## MgSnN2 (space group Pna21)
HSE06 hybrid DFT results
lattice thermal conductivity in its best direction at 300 K by the Boltzmann equation in HSE06: 48.94 W/(m K)
rise in the lattice thermal conductivity in HSE06 at 300 K with one isotope of each element: 10.0 %

## Sc3NbBe4Si4 (space group P-3m1)
r2SCAN meta-GGA results
density: 3.61 g/cm³
energy above competing phases: 11 meV/atom
cohesive energy: 4.95 eV/atom
states at Fermi level: 0.36 per eV per atom

## TcMo2 (space group No. 139), (1 0 3)-oriented surface
r2SCAN+rVV10 results
surface energy: 3.22 J/m2

## Na2LiBe2F7 (space group P-421m)
r2SCAN meta-GGA results
static dielectric constant: 6.4